We ran SevenNet-l3i5 (machine-learned potential) on MoRu₃ (space group P6₃/mmc) and found that its elastic modulus C44 is 62.66 GPa, its Poisson's ratio (Voigt–Reuss–Hill average) is 0.387, its polycrystalline longitudinal sound velocity is 5.914 km s⁻¹, its vt (polycrystal) is 2.537 km s⁻¹ and its ΘD (elastic) is 351.0 K. When K2IrBr6 (space group C2/m) is calculated with r2SCAN+rVV10, the DOS within ~0.2 eV of EF is 0.554 states/eV per atom, the spin polarization near EF is -86.80 % and the largest local magnetic moment (spin contribution) is 0.557 μB. We ran SevenNet-0 (machine-learned potential) on Mg substituting for Co in Heusler NbCo2Al (space group Fm-3m) (1 in 16) and found that its energy of substitution is 1.28 eV. We ran PBEsol on Co₃Nb₂Zn₂ (space group R3̄m) and found that its DOS within ~0.2 eV of EF is 0.502 states/eV per atom, its spin polarization near EF is 19.05 %, its arithmetic mean of the Voigt and Reuss shear moduli is 43.23 GPa, its aggregate Young's modulus Y (VRH) is 119.5 GPa, its elastic modulus C11 is 282.5 GPa and its elastic modulus C12 is 142.0 GPa. When MoO2Cl2 (space group Cc) is calculated with r2SCAN+rVV10, the harmonic average of the effective mass of holes over crystal directions is 2.233 m₀. When Sn substituting for Bi (6-fold site) in pilsenite (Bi4Te3) (space group R-3m) (1 in 16) is calculated with PBEsol, the energy of substitution is -0.09 eV. When the (101) surface of YZr4Ru5 (space group P4/mmm) (9.6 Å film) is calculated with BEEF-vdW, the E_vac − EF is 3.73 eV. We ran HSE12 on Hf₅N₄ (space group I4/m) and found that its DOS within ~0.2 eV of EF is 0.332 states/eV per atom. When a neutral Ba vacancy in NaBa4CuC2O10 (space group I-42m) (36-atom cell) is calculated with SCAN+rVV10, the calculated E_LUMO − E_HOMO is 1.025 eV. When a Bi_Si center in X1-La₂O₅Si (1/4 substitution) is calculated with MACE-MPA-0 (machine-learned potential), the energy of substitution is 7.10 eV. We ran HSE06 on HgSeSn₂Te₂ (space group C2) and found that its calculated bandgap energy is 0.00 eV. When the (101̄0) surface of IrNaS₂ (space group P3̄m1) (12.6 Å thick film) is calculated with HSEsol, the conduction band minimum below the vacuum level is 3.94 eV. We ran HSE06 on a Ga_Si center in IrLaNSi (space group P4/nmm) (1/8 substitution) and found that its DOS within ~0.4 eV of EF is 0.256 states/eV per atom. When the (112̄0) surface of BaP₂Zr (space group R3̄m) (9.8 Å thick film) is calculated with PBEsol, the E_vac − EF is 3.46 eV. We ran r2SCAN+rVV10 on HfNiRuSc (space group F4̄3m) and found that its DOS within ~0.4 eV of EF is 0.616 states/eV per atom. We ran GFN1-xTB (tight binding) on As₄Ga₅InP₂ (space group Pm) and found that its polycrystalline longitudinal sound velocity is 4.591 km s⁻¹, its vt (polycrystal) is 2.437 km s⁻¹ and its ΘD (elastic) is 282.3 K. We ran evGW@r2SCAN on a neutral O vacancy (site 2 of 4) in Li3AlGa2O6 (space group Cm) (36-atom cell) and found that its calculated maximum gap around the Fermi energy is 4.327 eV and its calculated E_LUMO − E_HOMO is 4.327 eV. We ran r²SCAN on a neutral S_Se center in ordered ScSe₀.₈S₀.₂ (space group I4/m) (relative to the pure elements, supercell of 30 atoms) and found that its formation energy E_f is -0.53 eV. We ran r2SCAN+rVV10 on GeSnSSe3 (space group P1) and found that its average volume per atom is 24.0 Å³/atom. We ran vdW-DF on corundum-type V2O3 (space group R-3c) (remark: doubtful: it includes the strain energy of another functional's geometry) and found that its formation energy is -2.48 eV atom⁻¹. Measurements on V2O3 (R-3c) find a formation enthalpy of -1218.8 kJ/mol (hexagonal, 298 K). We ran PET-OMat-S (machine-learned potential) on a neutral V_Co center (site 1 of 3) in Al₆Co₃RhRu₂ (space group Pm) (relative to the pure elements, supercell of 36 atoms) and found that its formation energy E_f is 1.49 eV. We ran HSE06 on AlLuNb₂O₈ (space group P1) and found that its lattice parameter a is 3.856 Å, its unit-cell parameter b is 6.645 Å and its lattice parameter c is 6.786 Å. When the (100) surface of ordered Ta₀.₅Nb₀.₅W₀.₅Mo₁.₅ (space group P2₁/m) (13.5 Å thick film) is calculated with r2SCAN+SOC (remark: doubtful), the DOS within ~0.2 eV of EF is 0.609 states/eV per atom. We ran PBEsol on MgHg2S3 (space group Cmc21) and found that its bulk modulus B is 59 GPa. We ran PBEsol on Fe2Co3 (space group R-3m) (remark: not the ground state) and found that its DOS within ~0.2 eV of EF is 1.324 states/eV per atom, its spin polarization near EF is -10.78 % and its largest local magnetic moment (spin contribution) is 1.882 μB. We ran SevenNet-0+D3(BJ) (machine-learned potential) on N₄Ta₃V (space group P6̄m2) and found that its average volume per atom is 10.4 Å³/atom. We ran HSE06 on a neutral V_Si center (next to 4 Si) in a sheet of SeSi₂ (periodic cell with 24 atoms) (remark: doubtful) and found that its conduction band minimum below the vacuum level is 4.62 eV. When As₂LaZn (space group P4/nmm) is calculated with GAM (remark: doubtful), the DOS within ~0.2 eV of EF is 0.492 states/eV per atom. When the (10-10) surface of ZrCoC (space group P-62m) (5.1 Å film) is calculated with PBEsol, the magnetic moment per atom is 0.06 μB/atom. When a neutral Nb vacancy (14-fold site) in Nb8Mn (space group I4/mmm) (27-atom cell, Mn-rich) is calculated with HSE06 (remark: doubtful: it includes the strain energy of another functional's geometry), the formation energy E_f is 3.78 eV. When Au₂BInSe₄ (space group I4̄) is calculated with PBEsol, the DOS within ~0.4 eV of EF is 0.176 states/eV per atom. When the (110) surface of IrCoGa2 (space group P4/mmm) (6.3 Å film) is calculated with LDA, the magnetic moment per atom is 0.12 μB/atom.